With r2SCAN, we obtain for a random alloy of AlAs0.923N0.077 (space group F-43m) an average first-neighbour Al–As interatomic distance of 2.45 Å and an average first-neighbour Al–N interatomic distance of 2.02 Å.